crystal & case & method & d(Cu–Cu) of the most-stretched pair at ε = 0% [angstrom] & largest inscribed sphere radius at 0% strain, with atoms treated as points [angstrom] \\
\hline
Cl substituting for Cu at the Σ5 (310)[001] symmetric tilt grain boundary in fcc Cu & one Cl atom per 0.20 nm² of boundary, pulled along its normal at 0 K with the lateral lattice held, 40-site bicrystal 3.6 Å across at its narrowest with boundaries 12 Å apart, strain counted from the clean bicrystal's length & r2SCAN meta-GGA & 2.66 & 1.9 \\